- (110) surface of silicon with every outermost atom terminated by a single hydrogen atom, etch step (*Si)(*SiH)2SiH + H2O(g) + NH3(g) → (*Si)(*SiH)2Si(OH) + H2(g) + NH3(g) (H2O replacing H, with NH3 as the proton's relay), 1.25 nm² surface cell: HSE06-D3(BJ)//r2SCAN+rVV10 with a CCSD(T) cluster correction (remark: not checked against measurements) co-adsorption energy of the two reactant molecules (negative if bound) -0.51 eV, reaction energy ΔEr (free reactants → free products) -0.54 eV, E(adsorbed products) − E(separated reactants) -0.63 eV, total desorption energy of the two gaseous products 0.09 eV
- gaseous SbH(NEtMe)2⁻, doublet, anion of: bis(ethylmethylamido)hydridoantimony: ωB97X-D3(BJ) (remark: the ion is at best metastable) distance between the central Sb atom and a coordinating H atom 1.719 Å, distance between the central Sb atom and a coordinating N atom 2.210 Å, θ(H–Sb–N) 82 °, N–Sb–N valence angle 154 °
- amorphous mixed oxide of indium, gallium and zinc in the atomic proportions 5:1:6, O atom (bonded to 1 Ga and 3 Zn; 3.71 Å from the defect) at an O vacancy (charge +2; the missing O was bonded to 2 In and 2 Zn; nearest metals Zn at 2.2 Å, In at 2.2 Å, Zn at 2.6 Å, In at 2.6 Å and Ga at 3.3 Å): LAK on r2SCAN geometries (remark: such values missed their lab check; a learned potential made the glass) ¹⁷O C_Q -1.78 MHz
- Co(0001) (clean surface), Si atom (in SiH3; bonded to 3 H, and to 3 Co of the surface) of the adsorbed product of the step SiH3(NiPr2) → SiH3* + NiPr2*, adsorbate coverage of 1.19 per nm²: RPBE ΔSCF on r2SCAN+rVV10 geometries (remark: its lab check passed, but had no case like this; the product may have lower forms) binding energy of the Si 2p3/2 photoemission line (zero at the Fermi level, calibrated using one measured line) 99.72 eV
- c-BN, Ti(B) defect, total spin moment of 1 μB in the 0 charge state and 2 μB in the -1 charge state: HSE06 hybrid DFT (remark: such barriers missed their lab check, and real ones can be far lower) classical thermal barrier for electron capture from the 1D configuration-coordinate model, starting charge state 0 0.00 eV, non-radiative electron-capture barrier by Marcus theory, starting from charge state 0 0.00 eV
- amorphous In-Ga-Zn oxide (In:Ga:Zn = 4:1:1), In atom (bonded to 6 O at 2.10 to 2.28 Å), defect-free, quenched sample 5: LAK on r2SCAN geometries (remark: such values missed their lab check, which had only other elements; a learned potential made the glass) ¹¹⁵In NMR quadrupolar coupling parameter C_Q -203 MHz
- diffusion of the interstitial Cu along the (11-22) twin boundary in WC-type TaN: DFT (PBEsol) (remark: not checked against measurements) migration energy barrier in the [1-100] direction 2.92 eV, migration energy barrier in the [11-2-3] direction 0.51 eV
- indium zinc oxide (amorphous, 1 In per 1 Zn), H atom (neighbours Zn at 1.60 Å (which has 3 O), Zn at 1.71 Å (3 O); nearest O at 2.83 and 2.91 Å) at an O vacancy holding one H (charge +1; as H on metal; the missing O was bonded to 1 In and 2 Zn; nearest metals Zn at 1.8 Å, Zn at 1.9 Å, In at 2.4 Å, In at 3.4 Å and Zn at 3.5 Å): HSE06 on r2SCAN geometries (remark: such values missed their lab check, which had only other elements; a learned potential made the glass) NQCC C_Q for ²H 0.065 MHz, asymmetry parameter of the nuclear quadrupole interaction 0.51
- Sn:Hf0.5Zr0.5O2 in the antipolar Pbca phase, 6.25 cation% Sn, 0% biaxial strain relative to the polar phase's (111) plane, lowest-energy orientation for this phase, one Hf15Zr15Sn2O64 SQS cell: r2SCAN+rVV10 (remark: not checked against measurements) shortest pseudocubic lattice parameter 5.020 Å, intermediate axis length of the pseudocubic unit cell 5.067 Å, max(apc, bpc, cpc) 5.243 Å
- amorphous mixed oxide of indium, gallium and zinc in the atomic proportions 4:2:3, O atom (of a hydroxyl; neighbours Zn at 1.97 Å (which has 4 O), In at 2.11 Å (5 O); H at 0.967 Å; 0.97 Å from the defect) at interstitial H (charge +1; as a hydroxyl; nearest metals Zn at 2.5 Å, In at 2.6 Å, Ga at 2.6 Å, In at 3.3 Å and Ga at 3.4 Å): LAK with a full core hole on r2SCAN geometries (remark: such values missed their lab check; a learned potential made the glass; includes a lasting rearrangement of the glass) O K-edge onset energy relative to that of the same atom in the defect-free cell 1.32 eV, shift of the intensity-weighted mean energy of the O K-edge absorption vs. the same atom with the defect absent 0.72 eV
- NH/TiN(111) (1 ML, bulk-continuation N sites), N atom (in C7H13N2Ti; bonded to 2 C and Ti; accepting an H bond from N) of the adsorbed product of the step N-Ti(C5H5)(NMe2)2* + NH3 → N-Ti(C5H5)(NH2)(NMe2)* + HNMe2 (earlier: TiCp(NMe2)3 binds at N-H and loses NMe2 as HNMe2), adsorbate coverage of 1.08 per nm²: RPBE ΔSCF on r2SCAN+rVV10 geometries (remark: not checked against measurements; an idealized termination; the product may have lower forms; the hole is probably overscreened in this small cell) core-level N 1s binding-energy shift (relative to N bonded to 2 C and Ti in gaseous TiCp(NMe2)3, after adding the adsorbate-free surface's work function) -1.94 eV
- monoclinic ZrO2 in P21/c, N on O's site next to Ta on Zr's site, charge +1, spin 1/2, on the O site with 3 Zr at a mean 2.09 Å, about C1 symmetry, nucleus: O with 3 Zr at 2.06 to 2.15 Å, 2.82 Å from the atom with the most spin: DD-PBE0 on HSE06 geometries (remark: this charge is never the stable one) isotropic hyperfine parameter a for ¹⁷O -5.07 MHz, anisotropic ¹⁷O hyperfine coupling constant b (A∥ = a + 2b) -3.98 MHz, eQV_zz/h at the ¹⁷O nucleus 0.57 MHz, integrated spin magnetization in the atom's Voronoi volume 0.023 electrons